First-principles data

- Ba2HfO4 (I4/mmm): hybrid DFT (HSE06) calculated E_g^dir 5.186 eV
- ordered CdSe0.5Te0.5 (P3m1): hybrid DFT (HSE06) calculated E_g^dir 1.148 eV